Simulation summary

We ran DFT-HSE06 on Hg3SeS2 (space group C2) and found that its calculated Eg^dir is 2.12 eV. We ran r2SCAN+U on Cu2ScGaO4 (space group P-3m1) and found that its enthalpy of formation is -2.11 eV per atom. When Ag₄AsPSe₆ (space group Cm) is calculated with at 0 K, r2SCAN, the largest clamped electro-optic coefficient is 9.55 pm/V, the maximum n³r (clamped) is 320.8 pm/V and the clamped (n³r/ε)_max with ε along the field is 19.27 pm/V. When Pd₂IrTh (space group P4/mmm) (spin-orbit: if heavy) is calculated with the bands' velocities (r2SCAN, with PBEsol's spin-orbit correction), the ωp (r2SCAN + SOC correction, if any) is 4.09 eV. When TaMgLaBaN₄ (space group P2₁/c) is calculated with DFT-r2SCAN, the calculated band-gap energy is 1.75 eV. When Sn₂Cu₂Ba₃Se₈ (space group I4̄2d) is calculated with DFT-HSE06, the enthalpy of formation is -1.19 eV per atom. We ran DFT-r2SCAN on Ni₅Ti₄Li₄Ge₅ (space group I4̄) and found that its enthalpy of formation is -0.60 eV per atom. When silicon monoselenide (space group Cmc2₁) is calculated with HSE06 with spin-orbit coupling, the calculated band-gap energy is 0.91 eV. We ran DFT-PBEsol on CuPbOSe (space group P4/nmm) and found that its volume per atom is 18.9 Å³ per atom. When KLaSn3Te5 (space group R3m) is calculated with HSE06+D3, the calculated Eg^dir is 1.03 eV, the density ρ is 5.88 g/cm^3 and the energy above the lowest-energy combination of other phases is 31 meV/atom. When Ga₂₇Cs₈Sb₁₉ (112̄3) (space group R3) is calculated with r2SCAN+rVV10 (remark: may be polar), the surface energy γ is 0.65 J/m2. When LuSb₃O₆ (space group Pc) is calculated with DFT-HSE06, the calculated band-gap energy is 3.70 eV.